Computed values

Crystal  Space group  Case  Theory  Remark  Result
K2Ti4O9  C2/m  -2.4% uniaxial strain along [010]  DFT-PBEsol  doubtful  hole mass (harmonic mean over directions) 2.355 m_e
rhombohedral Mn2CdGeO6  R3  -  DFT-PBEsol  -  hole mass (harmonic mean over directions) 1.576 m_e; largest spin moment on one atom 4.213 μB
monoclinic Ga6PAs5  C2  uniaxial strain ∥ [100]: +3%  DFT-PBEsol  -  hole mass (harmonic mean over directions) 0.076 m_e; energy relative to the unstrained cell 6.160 meV/atom; uniaxial stress, positive in tension 2.971 GPa
Al3SbO7  R3m  -  PBEsol+D3(BJ)  -  hole mass (harmonic mean over directions) 2.304 m_e
CaO  -  -3.6% (110) biaxial strain  HLE17  -  hole mass (harmonic mean over directions) 1.039 m_e
cubic BiBaK  F-43m  -  LAK  doubtful  hole mass (harmonic mean over directions) 1.102 m_e
tetragonal BiBaSe2F  P4/nmm  under uniaxial strain of +1.5% in the [110] direction, other dimensions fixed  DFT (r2SCAN)  doubtful: two programs disagree under PBEsol  hole mass (harmonic mean over directions) 0.348 m_e
orthorhombic C5H6IN3O2  P2_12_12_1  -  rVV10  doubtful  hole mass (harmonic mean over directions) 8.659 m_e